ωB97M-V//r²SCAN+rVV10 gives tricarbonyl(trimethylenemethane)ruthenium adsorbed on a full inhibitor layer of tris(dimethylamino)(methyl)silane (bound by SiMe(NMe2)3 + H* → SiC5H15N2* + C2H7N; 0.7 per nm²) on methyl-terminated amorphous SiO₂ with residual OH (2.8 Si-CH₃ and 1.4 OH per nm²), a model of SiOCH (A = 1.45 nm² per cell) (remark: not checked against measurements; one patch of a glass that a learned potential made; the slab may have a lower form) a molecular adsorption energy, E(surface + molecule) − E(surface) − E(molecule) of -0.59 eV.